Simulation summary

At the r2SCAN+D4 level, lanthanum(II) bromide (R3m) shows a mean Fermi velocity of 1.070 10⁵ m/s.